Computed values

formula & space group & theory & result \\
\hline
HgAsF6 & No. 148 & r²SCAN+rVV10 & largest atom-resolved magnetic moment 0.36 Bohr magnetons; saturation magnetisation μ_0M_s 0.00 T; energy change from FM to the most stable non-FM ordering -31 meV per magnetic atom \\
Cd2SbAs & No. 14 & r²SCAN+rVV10 & volume per atom 26.2 Å3/atom \\